DFT results

With r²SCAN+rVV10, we obtain for a Nb atom (in Cl4Nb; bonded to 4 Cl, and to 3 Rh of the surface) of reacted NbCl5 (split into Cl4Nb (on Rh) and Cl (on Rh)) on uncovered (111) face of rhodium (adsorbed at a surface density of 1.01 × 10¹⁴ per cm²) (remark: other products may be lower) a smallest bonded Nb–Cl distance of 2.32 Å, a maximum Nb–Cl bond length of 2.48 Å, a distance from Nb to the nearest surface Rh atom of 2.30 Å, a longest Nb–Rh bond length to the surface of 2.96 Å and a height relative to the topmost heavy atom of the surface before adsorption of 2.2 Å.